Simulation summary

r2SCAN-D4//ωB97X-D3(BJ) run on gaseous Te(OH)2, name: dihydroxotellurium (remark: not checked against measurements) finished: VIE = 8.45 eV, adiabatic ionization energy (AIE) = 8.21 eV, AEA = 1.15 eV, first VDE of the corresponding monoanion = 2.45 eV
scalar-relativistic MP2 run on O + Cd system (two neutral atoms in free space), lowest electronic state found, relative to the separate atoms (remark: not checked against measurements) finished: E_int at R = 1.1 Å = 33.08 eV, E_int at R = 1.2 Å = 19.37 eV, E_int at R = 1.3 Å = 10.63 eV, E_int at R = 1.4 Å = 5.184 eV, E_int at R = 1.5 Å = 1.929 eV, E_int at R = 1.6 Å = 0.073 eV